{"compound": "zinc blende Al0.75Sc0.25N with Mg on 4.17% of the cation sites and Hf on 4.17% of the cation sites", "system": "stress-free, one quasi-random Al32Sc12Hf2Mg2N48 cell", "method": "PBEsol", "remark": "not checked against measurements", "energy relative to the wurtzite phase [meV per formula unit]": 108.8}
{"compound": "amorphous In-Ga oxide (In:Ga = 1:1)", "system": "O atom (neighbours Ga at 1.84 Å (which has 4 O), Ga at 1.86 Å (4 O), In at 2.16 Å (5 O); 3.61 Å from the defect) at an O vacancy (charge +2; the missing O was bonded to 1 In and 2 Ga; nearest metals Ga at 1.8 Å, In at 1.9 Å, Ga at 2.9 Å, Ga at 3.2 Å and In at 3.7 Å)", "method": "HSE06 ΔSCF on r2SCAN geometries", "remark": "not checked against measurements; a learned potential made the glass; without the cell's charged background, about 0.2 eV higher per unit of positive charge", "core-level O 1s binding-energy shift (relative to its element's mean in the defect-free film) [eV]": 0.57}